tetragonal Ca2CrO3I (P4/nmm), fixed Ca2CrO3Br cell by HSE12 → electron band mass 1.49 mₑ
tetragonal YbNi2As2 (I4/mmm) by MS-B86bl → volume 15.9 Å³/atom
Ti2Cu3 (Cmcm) by PBEsol+DMFT → largest long-lived d-shell local moment in the paramagnetic state 0.414 Bohr magnetons, largest instantaneous d-shell magnetic moment 1.713 Bohr magnetons, quasiparticle mass renormalization 1.393
monoclinic Sn2Cr3S8 (C2/m), fixed Sn2Cr3Se8 cell by HSE → net magnetic moment μ 0.62 μ_B/atom
tetragonal VCu8 (I4/mmm), uniaxial strain ε = +1.5% along [001] by r²SCAN (remark: not the ground state) → volume 12.0 Å³/atom
monoclinic La6P2SbAs3 (Cm) by HSE → mean density of states in a window of roughly ±0.4 eV centred on E_F 0.079 states/eV per atom
Ba2NiO2F2 (I4/mmm) by optB88-vdW → net magnetic moment μ 0.16 μ_B/atom
cubic Ti6NiAl (Pm-3), biaxially strained by -0.5% in the (001) plane by r²SCAN → computed band gap E_g 0.00 eV
rhombohedral Sc2SeTe2 (R-3m), biaxially strained by +1.6% in the (0001) plane by r²SCAN+rVV10 → volume 28.1 Å³/atom
tetragonal Ag3Ni4Si (P4/mmm), at p = 9 GPa by GGA-PBEsol (remark: doubtful: the average over energy may be far from the value at the Fermi level itself, and can even change the other way) → mean density of states in a window of roughly ±0.2 eV centred on E_F 0.762 states/eV per atom
cubic Ni7Sn (Fm-3m) by GGA-PBEsol (remark: doubtful: a reported test of magnetic order or of stability may not show what is said of it) → net magnetic moment μ 0.30 μ_B/atom
monoclinic SnPtS2Se2 (Pm) by rev-vdW-DF2 → volume 22.6 Å³/atom
MgPt2Ni (P4/mmm), spins alternating (001) planes by r²SCAN (remark: doubtful) → total energy relative to the FM-initialised calculation 31.78 meV per Ni atom
orthorhombic Sc2Fe2Ge3 (Cmcm) by HSE (remark: doubtful: it includes the strain energy of another functional's geometry) → heat of formation -0.48 eV atom⁻¹
monoclinic Zn2LaAuTe4 (P2/m), at p = 4 GPa by HSE (remark: doubtful: the cells may differ in a second way, such as a distortion that only some of them made, so their differences needn't come from the stated change) → mean density of states in a window of roughly ±0.2 eV centred on E_F 0.052 states/eV per atom
hexagonal W2N3 (P63/mmc), at p = 4.5 GPa by DFT-LDA → mean density of states in a window of roughly ±0.2 eV centred on E_F 0.416 states/eV per atom
TiTa2W6 (P-31m) by SevenNet-0 (machine-learned potential) → elastic stiffness constant C44 38.50 GPa, Poisson's ratio (Hill) 0.417, polycrystalline P-wave velocity 4.471 km s⁻¹, transverse sound velocity v_t of the polycrystalline aggregate 1.689 km s⁻¹, Θ_D (elastic) 223.5 K
cubic Rh7Cd (Fm-3m) by HSE → heat of formation 0.00 eV atom⁻¹
tetragonal Ta5Sn3 (I4/mcm) by r²SCAN → crystallographic density D_x 13.69 g/cm³, mean nearest-neighbour (NN) spacing 2.760 Å, lattice parameter a 10.68 Å, c 5.364 Å, average Sn-site bond length (10 nearest neighbors) 2.914 Å
monoclinic NbW2Mo4 (C2/m), uniaxial strain ε = -1.6% along [001] by r²SCAN → lattice parameter a 18.36 Å, b-axis length 4.516 Å, c 2.708 Å, crystallographic density D_x 12.55 g/cm³, mean nearest-neighbour (NN) spacing 2.708 Å, shortest bond length from Mo to its first coordination sphere 2.708 Å
cubic Nb6GaBi (Pm-3) by N12 (remark: doubtful: the cell is unstable against strain in DFT) → G_Hill 59.02 GPa, isotropic Young's modulus in the Voigt–Reuss–Hill (VRH) scheme 158.8 GPa, elastic stiffness constant C11 265.4 GPa, elastic stiffness constant C12 123.0 GPa, elastic stiffness constant C44 52.05 GPa, Poisson's ratio (Hill) 0.345
tetragonal Ag2CdSnTe4 (I-42m) by M11 → computed smallest direct gap 4.510 eV, median optical transition energy 8.512 eV
tetragonal W2IrPtNi2 (P4mm) by GGA-PBEsol → G_Hill 120.8 GPa, isotropic Young's modulus in the Voigt–Reuss–Hill (VRH) scheme 318.3 GPa, elastic stiffness constant C11 494.2 GPa, elastic stiffness constant C12 159.4 GPa, elastic stiffness constant C13 229.9 GPa, elastic stiffness constant C33 389.4 GPa
PtCuF4 (Immm), -1.5% uniaxial strain along [100] by GGA-PBEsol → net magnetic moment μ 0.08 μ_B/atom